At the DFT-HSE06 level, the (110) face of Nb-Rh-Pt compound Nb4RhPt3 (#123) (9.9 Å thick) shows a work function Φ of 4.35 eV.
At the DFT-r2SCAN level, manganese-site aluminum (AlMn) in TlCuMnSe2 (thallium copper manganese selenide) (#119) (1/5 substitution) (remark: not the ground state) shows a lattice parameter a of 4.041 Å, a c of 14.06 Å, an average distance from the dopant site to its 8 nearest neighbors of 2.679 Å and a relative change in volume per atom of -0.877 %.
According to MACE-MPA-0 (machine-learned potential), the (11-20) face of Pb3CdTe4 (lead cadmium telluride) (#166) (9.0 Å thick) has a surface energy of 0.13 J m⁻².
At the DFT (LDA) level, the Ca-Ag compound Ca2Ag (#189) (remark: doubtful: it includes the strain energy of another functional's geometry) shows a formation energy per atom of -0.21 eV per atom.
According to DFT-PBEsol, silver-site lithium (LiAg) (13-fold site) in Pd-Ag compound Pd2Ag7 (#189) (1/21 substitution) has a DOS within ~0.4 eV of E_F of 0.311 states/eV per atom.
According to DFT-r2SCAN, Rh4CoGa5 (P4/mmm) has a magnetization M of 0.11 Bohr magnetons per atom.
According to DFT-PBEsol, ZrPd2Ag (P4/mmm) has a DOS within ~0.4 eV of E_F of 0.425 states/eV per atom.
At the DFT-r2SCAN level, the (010) face of BeZnTe2 (beryllium zinc telluride) (#8) (10.3 Å thick) shows a valence band maximum below the vacuum level of 5.48 eV.
According to DFT-HSE06, zirconium-site vanadium in Hf2ZrS3Se3 (#146) (1/4 substitution) (remark: doubtful: it includes the strain energy of another functional's geometry) has a substitutional energy of 2.49 eV.
According to DFT-r2SCAN, the (001) surface of Nb5Se4 (I4/m) (3.4 Å film) has a work function Φ of 3.92 eV.
According to HSE12s, the (100) surface of Hf2TiMoSi2 (P21/m) (13.8 Å film) has a DOS within ~0.2 eV of E_F of 0.418 states/eV per atom.
At the DFT-HSE06 level, K2H2SeS (#1) shows a calculated band gap of 3.86 eV.